First-principles data

At the r2SCAN+rVV10 level, ZnO (wurtzite), Na content 25% and Ga content 25% of cation sites (zero stress, one Zn$_{24}$Na$_{12}$Ga$_{12}$O$_{48}$ special quasirandom structure (SQS), single-domain) (remark: the gap is narrow, which makes responses unsure) shows a clamped-ion e33 of -0.45 C m⁻², an internal-relaxation part of the piezoelectric stress coefficient e33 of 1.69 C m⁻² and a C33 at fixed internal atomic coordinates of 278 GPa.

According to r2SCAN+rVV10, polar orthorhombic (Pca21) HfO2 with Er on 6.25% of the cation sites and compensating vacancies on 1.56% of the O sites ((001) film at +2% biaxial strain, one quasi-random Hf30Er2O63 cell, single domain, axis 1 the long one and 3 along the polarization as counted from fluorite) has a clamped-ion e33 of 0.53 C m⁻², an internal-relaxation part of the piezoelectric stress coefficient e33 of -2.48 C m⁻² and a C33 at fixed internal atomic coordinates of 424 GPa.